α-cristobalite SiO2(101) with 4.9 single silanols per nm², C atom (in C12H34N4Zr; bonded to 3 H and C; C-C 1.53 Å; one of 3 alike) of reacted Zr(NEtMe)4 (turned into C12H34N4Zr (with H2 from the slab, on O)), coverage 0.61 per nm² by r2SCAN ΔSCF on r2SCAN+rVV10 geometries (remark: its lab check passed, but had no case like this; other products may be lower) → C 1s XPS binding energy referred to the vacuum level of the surface before adsorption and calibrated to a single measured peak 291.06 eV
clean α-Al2O3(0001), C atom (in CH3Al; bonded to 3 H and Al) of reacted AlHMe2 (split into CH3Al (on O), H (on Al) and CH3 (on Al)), surface concentration Γ = 0.73 nm⁻² by HSE06 ΔSCF on r2SCAN+rVV10 geometries (remark: its lab check passed, but had no case like this; other products may be lower) → C 1s XPS binding energy referred to the vacuum level of the surface before adsorption and calibrated to a single measured peak 288.12 eV